DFT results

Formula	Space group	System	Method	Remark	Result
Nb4W2Mo3	P-3m1	-	PBEsol	-	density of states within about 0.2 eV of the Fermi energy 0.509 states/eV per atom; VRH shear modulus G 97.86 GPa; Hill-averaged Young's modulus 258.9 GPa; C11 367.4 GPa; C12 177.3 GPa; C13 188.1 GPa
Mg2GaGe (010) surface	P2_1/m	d_slab = 6.0 Å	PBEsol	-	density of states within about 0.2 eV of the Fermi energy 0.333 states/eV per atom
SrAuAs	P-6m2	(11-20) surface, 6.6 Å film	MS-B86bl	-	density of states within about 0.2 eV of the Fermi energy 0.195 states/eV per atom
IrNi3CuAl5 (110) surface	P4mm	d_slab = 8.2 Å	r2SCAN+rVV10	-	density of states within about 0.2 eV of the Fermi energy 0.441 states/eV per atom
Li2CdGe	Fm-3m	(110) surface, 9.0 Å film	r2SCAN+rVV10	-	density of states within about 0.2 eV of the Fermi energy 0.239 states/eV per atom
Mg3PdZn (110) surface	C2/m	d_slab = 8.7 Å	r2SCAN	doubtful	density of states within about 0.2 eV of the Fermi energy 0.365 states/eV per atom
Ga5Ge (010) surface	Cmmm	d_slab = 6.0 Å	HISS	doubtful	density of states within about 0.2 eV of the Fermi energy 0.439 states/eV per atom
W2Mo8Cr	C2/m	(100) surface, 7.6 Å film	HSE06	-	density of states within about 0.2 eV of the Fermi energy 0.638 states/eV per atom
Ta4SnC2As (11-20) surface	P-6m2	d_slab = 6.5 Å	PBEsol	doubtful	density of states within about 0.2 eV of the Fermi energy 0.454 states/eV per atom
Nb8V2Mo	-	thin film exposing the (100) face, ~8 Å thick, indexed on the ordered crystal's axes, outermost V replaced by W	mBEEF	doubtful	density of states within about 0.2 eV of the Fermi energy 0.932 states/eV per atom
WCr2	-	thin film exposing the (10-10) face, about 8 Å thick, with vanadium in place of the outermost chromium	r2SCAN	-	density of states within about 0.2 eV of the Fermi energy 1.083 states/eV per atom
TaNb2Ru5 (100) surface	Pbam	d_slab = 10.8 Å	LDA	-	density of states within about 0.2 eV of the Fermi energy 0.767 states/eV per atom
Ba3LaO4	I4/mmm	-	N12	-	density of states within about 0.2 eV of the Fermi energy 0.292 states/eV per atom
IrNi3B2 (100) surface	C2/m	d_slab = 11.3 Å	HSE06	-	density of states within about 0.2 eV of the Fermi energy 0.318 states/eV per atom
Ru2Co3Al5	P4/mmm	-	PBEsol	-	density of states within about 0.2 eV of the Fermi energy 0.491 states/eV per atom
Sr2Pd2Zn3 (010) surface	C2/m	d_slab = 10.3 Å	r2SCAN+D3(BJ)-ATM	-	density of states within about 0.2 eV of the Fermi energy 0.423 states/eV per atom
Hf2VS4Te2	C2/m	-	PBEsol+SOC	doubtful	density of states within about 0.2 eV of the Fermi energy 0.531 states/eV per atom
Ti5Sb3 (101) surface	I4/mcm	d_slab = 9.6 Å	MS-B86bl	-	density of states within about 0.2 eV of the Fermi energy 0.930 states/eV per atom
Mg7In2 (10-11) surface	P-31m	d_slab = 8.1 Å	WC	-	density of states within about 0.2 eV of the Fermi energy 0.425 states/eV per atom
HfPt2Cu (100) surface	Pmmn	d_slab = 9.1 Å	LDA	-	density of states within about 0.2 eV of the Fermi energy 0.373 states/eV per atom
PtPd5 (010) surface	C2/m	d_slab = 16.5 Å	r2SCAN	-	density of states within about 0.2 eV of the Fermi energy 2.092 states/eV per atom
Co2Ni	I41/amd	(001) surface, 10.3 Å film	r2SCAN+rVV10	-	density of states within about 0.2 eV of the Fermi energy 0.877 states/eV per atom; highest spin moment of any atom 2.078 μ_B
InSn2	-	thin film exposing the (001) face, about 7 Å thick, with silicon in place of the outermost tin	PBEsol	doubtful	density of states within about 0.2 eV of the Fermi energy 0.421 states/eV per atom
Sc2HfIr2 (11-20) surface	P-3m1	d_slab = 4.5 Å	r2SCAN	-	density of states within about 0.2 eV of the Fermi energy 0.971 states/eV per atom
CoPd (10-10) surface	P-3m1	d_slab = 9.1 Å	PBEsol	-	density of states within about 0.2 eV of the Fermi energy 1.282 states/eV per atom; spin polarization ratio near the Fermi energy -50.47 %; highest spin moment of any atom 1.960 μ_B
Hf4GeSi (101) surface	P4/mcc	d_slab = 10.2 Å	HSE06	-	density of states within about 0.2 eV of the Fermi energy 0.379 states/eV per atom
TiTe2	P63mc	-	LDA	-	density of states within about 0.2 eV of the Fermi energy 0.530 states/eV per atom
Ta2Rh2In	-	thin film exposing the (001) face, ~8 Å thick, indexed on the ordered crystal's axes, outermost Ta replaced by Nb	PBEsol	-	density of states within about 0.2 eV of the Fermi energy 1.050 states/eV per atom
Ti3Pd4In2	P-3m1	-	WC	-	density of states within about 0.2 eV of the Fermi energy 0.841 states/eV per atom; spin polarization ratio near the Fermi energy 11.44 %; highest spin moment of any atom 0.336 μ_B
YRh2GaSi (100) surface	P4/nmm	d_slab = 8.1 Å	PBEsol	doubtful	density of states within about 0.2 eV of the Fermi energy 0.531 states/eV per atom
Zr2ZnIn	-	thin film exposing the (100) face, thickness ≈ 11 Å, indexed as {110} in the underlying tetragonal cell, Sn substituted for the outermost In	r2SCAN	-	density of states within about 0.2 eV of the Fermi energy 0.770 states/eV per atom
Ni2CuIn2	-	(11-20) film, about 8 Å thick (on the ordered crystal's own axes), with Ag for the outermost In	HISS	doubtful	density of states within about 0.2 eV of the Fermi energy 0.312 states/eV per atom